wurtzite gallium nitride (#186), defect pair of a manganese substitutional on gallium and a phosphorus substitutional on nitrogen, charge +2, spin 1, about C3v symmetry, nucleus: Ga with 4 N at 1.92 to 2.04 Å, 3.25 Å from the atom with the most spin, mean of 6 alike by PBEsol on HSE06 geometries -> ⁶⁹Ga quadrupole coupling constant 26.8 MHz, integrated spin magnetization in the atom's Voronoi volume 0.006 electrons
beta-gallium oxide (#12), mercury substitutional on gallium, charge +1, spin 1, on the Ga site with 6 O at a mean 2.00 Å, about Cs symmetry, nucleus: Ga with 6 O at 1.91 to 2.13 Å, 3.19 Å from the atom with the most spin, mean of 2 alike by HSE06 -> ⁶⁹Ga quadrupole coupling constant 13.7 MHz, EFG asymmetry parameter η 0.33, integrated spin magnetization in the atom's Voronoi volume -0.004 electrons, site-projected net spin of s character (PAW sphere) -0.002 electrons, Np↑ − Np↓ in the atom's PAW sphere -0.003 electrons
4H-SiC (P63mc), Ga on Si's site next to a vacancy of C, 4H polytype, charge 0, spin 1/2, on the hexagonal site of Si and the quasi-cubic site of C, about Cs symmetry, nucleus: Ga with 3 C at 1.98 to 2.00 Å, part of the defect, 3.11 Å from the atom with the most spin by r2SCAN on HSE06 geometries -> ⁶⁹Ga quadrupole coupling constant 75.3 MHz, integrated spin magnetization in the atom's Voronoi volume 0.011 electrons
rutile germanium dioxide (#136), defect pair of a gallium substitutional on germanium and a silicon substitutional on germanium, charge +1, spin 1, about Cs symmetry, nucleus: Ga with 6 O at 1.87 to 2.10 Å, part of the defect, 2.1 Å from the atom with the most spin by HSE06 -> ⁶⁹Ga quadrupole coupling constant 26.5 MHz, EFG asymmetry parameter η 0.23, integrated spin magnetization in the atom's Voronoi volume -0.011 electrons, site-projected net spin of s character (PAW sphere) -0.004 electrons, Np↑ − Np↓ in the atom's PAW sphere -0.009 electrons, d-orbital spin population in the atom's PAW sphere -0.003 electrons
alpha-Al2O3 (R-3c), Ga on Al's site next to a vacancy of Al, charge -1, spin 1, about C1 symmetry, nucleus: Ga with 6 O at 1.81 to 2.19 Å, part of the defect, 6.56 Å from the atom with the most spin by DD-PBE0 on HSE06 geometries -> ⁶⁹Ga quadrupole coupling constant -18.5 MHz, integrated spin magnetization in the atom's Voronoi volume 0.000 electrons
2H-aluminum nitride, defect pair of a gallium substitutional on aluminum and an aluminum monovacancy, charge -1, spin 1, about C1 symmetry, nucleus: Ga with 4 N at 1.91 to 1.95 Å, part of the defect, 3.78 Å from the atom with the most spin by DD-PBE0 on HSE06 geometries -> ⁶⁹Ga quadrupole coupling constant -11.0 MHz, integrated spin magnetization in the atom's Voronoi volume -0.002 electrons